Calculated properties

[ωB97M-V/SMD//B3LYP-D4 with no outer waters] aqueous [Mn(C2H3O2)(H2O)5]²⁺, octahedral, quintet, ligand bound by 1 carboxyl O; ligand, in any protonation state: acetate: WBI of the Mn–O bond to the ligand's carboxyl group = 0.57, minimum Mn–water Wiberg bond order = 0.17, highest Wiberg bond index (WBI) between Mn and a coordinated water molecule = 0.37